## ordered GaTe0.25Se0.25S0.5 [P3m1]
PBE+D3(BJ) results
atomic volume: 24.3 Å³/atom

## NiRuGe2 [P21]
PET-OMat-S (machine-learned potential) results
atomic volume: 13.8 Å³/atom